DFT results

Q: What does transition-state theory on rev-vdW-DF2//r²SCAN+rVV10 give for the reaction [C6H5N]H* + HfCl4 → [C6H5N]HfCl3* + HCl at a full inhibitor layer of aniline (bound by aniline + NH2* → C6H6N* + NH3; 3.8 per nm²), less one molecule per cell, on aminated (001) surface of monoclinic HfO2 with bridging NH2 and OH densities of 3.8 and 3.8 nm⁻², respectively (supercell area 1.06 nm², p_gas = 10 Pa) (remark: not checked against measurements; from a constrained structure, not a true saddle; the slab has a lower form; the true top may be higher; with estimated vibrations)?
A: The lg(k/s⁻¹) for the reaction starting from the adsorbed state, 250 °C is 1.3.